Computed values

Crystal & Case & Functional & Remark & Result \\
\hline
In-Ga-Zn oxide (amorphous, 1:3:2 metal atomic ratio) & In atom (bonded to 5 O and 1 H; to 6 O without the defect; 2.03 Å from the defect) at an O vacancy holding one H (charge +1; as H on metal; the missing O was bonded to 2 In, 1 Ga and 1 Zn; nearest metals In at 2.0 Å, Zn at 2.1 Å, In at 2.4 Å, Ga at 3.0 Å and Ga at 3.3 Å) & r2SCAN & not checked against measurements; a learned potential made the glass; without the cell's charged background, about 0.2 eV higher per unit of positive charge; with the core hole its sign may differ & In 1s binding energy shift in the initial-state approximation, relative to the In mean in the pristine film 0.22 eV; In 1s binding energy shift in the initial-state approximation, relative to the same atom without the defect 0.52 eV \\
tetragonal-phase (P4mm) BaTiO$_{3}$ (001) capacitor with a SrO-ended SrRuO$_{3}$(001) lower electrode and a Pt(001) upper electrode, shorted & 17 cation planes, TiO$_{2}$-terminated, cubic perovskite SrRuO$_{3}$ and fcc Pt electrodes strained to the film, abrupt single-domain model, P down, away from the top interface & r2SCAN+rVV10 & not checked against measurements; sensitive to spin; a band edge is near the Fermi level in r2SCAN+rVV10, so carriers may spill into the film & out-of-plane internal field E$_{int}$ in the film (positive if parallel to the polarization) -0.6 MV/cm \\